Calculations on the band of the bend of OH bonded to Si (mixed with the Si-O stretch of O bonded to Hf and Si; Si-O stretch of OH bonded to Si; the higher in wavenumber of 2 such; one mode per cell) at the reacting site after the step O-H* + (O)2Hf(C5H5)(NMe2)* → (O)3Hf(C5H5)* + HNMe2 (earlier: HfCp(NMe2)3 binds at O-H and loses NMe2 as HNMe2, then the grafted group loses NMe2 as HNMe2 to another O-H) on a-SiO₂ terminated by OH at an areal density of 4.1 nm⁻² (cell area 1.5 nm²) with r²SCAN+rVV10 (remark: such values missed their lab check in r2SCAN+rVV10; one small patch, and a learned potential made the glass; the product may have lower forms) yield a harmonic normal-mode frequency of 1012 cm⁻¹.